Simulation summary

Compound	Method	Remark	Shortest distance to an C atom at the most stable adsorption site [angstrom]	Perpendicular height over the clean surface's highest atom, in the most favorable site [angstrom]	Bader charge at the lowest-energy site [e]	Absolute Hirshfeld spin moment of the adatom at its most stable site [μB]
a single Co adatom on graphene	r2SCAN+rVV10	functionals disagree on its spin	2.25	1.74	0.36	2.64